First-principles data

CuAlSiSe4 in Ama2 / DFT (PBE) / ρ: 4.294 g/cm^3 / average nearest-neighbor distance ⟨dNN⟩: 2.334 Å / lattice parameter along the a axis: 7.939 Å / unit-cell parameter b: 7.775 Å / length of lattice vector c: 10.89 Å [experiment: CuAlSiSe4 (tetragonal): density 4.23 g/cm³]
cubic HfCu in Pm-3m, no. 221 / DFT (PBEsol) / second-order elastic constant C44: 48.78 GPa / Poisson's ratio (Hill): 0.405 / polycrystalline longitudinal sound velocity: 3.839 km/s / polycrystalline transverse sound velocity: 1.536 km/s / Debye characteristic temperature from elastic data: 204.0 K
CrMn2GaN in P4/mmm, -3% biaxial strain in the (001) plane, other dimensions held / DFT-LDA / magnetic moment: 0.3 μ_B/atom
SiO2 in P213 / HSE06@PBE / calculated VBM–CBM gap: 7.5 eV [experiment: SiO2 (phase not stated): band gap 9.0 eV (indirect)]
HfZr2NbO8 in Pmm2 / PET-OMat-S (machine-learned potential) / lowest optical phonon frequency at Γ (imaginary shown as negative): 28.14 cm⁻¹
trigonal MnZnOTe in P3m1, no. 156, +2% (0001) biaxial strain / PBE+U / magnetic moment: 1.3 μ_B/atom
rhombohedral V2WTa2C5 in R-3m, no. 166 / WC / calculated VBM–CBM gap: 0.0 eV
orthorhombic Sn2SSe in Amm2, no. 38, in the Pb2SSe lattice / HSE03 / calculated minimum direct band gap: 1.016 eV
TiSnS4, freestanding sheet, in-plane strain: +1.2%, biaxial / HSEsol / valence band maximum below the vacuum level: 7.1 eV
rhombohedral Sn2S3O12 in R-3, no. 148, -1% (0001) biaxial strain / rev-vdW-DF2 (remark: doubtful) / CBM effective mass: 1.91 m_0
orthorhombic VTa2NbS8 in Pmmm, no. 47 / DFT (PBEsol) / maximum first-shell bond length around sulfur: 2.511 Å
orthorhombic Fe3CoNi8 in Pmmm, no. 47, -1.2% (001) biaxial strain / DFT (PBEsol) / volume per atom: 10 Å3/atom
hexagonal HfN in P63/mmc, no. 194, uniaxial [0001] strain of +2.4% / PET-OMAD-S (machine-learned potential) / elastic strain energy: 7.511 meV per atom / axial stress under uniaxial loading (tensile positive): 8.495 GPa
tetragonal HfTaCN in P4/mmm, no. 123 / DFT (PBEsol) / enthalpy of formation: -1.3 eV per atom
monoclinic HfTi3O8 in Cm, no. 8 / GFN1-xTB (tight binding) / volume per atom: 11 Å3/atom
BaTaO3 in Pm-3m / DFT (PBE) (remark: without LO-TO splitting) / top zone-centre optical mode: 536 cm⁻¹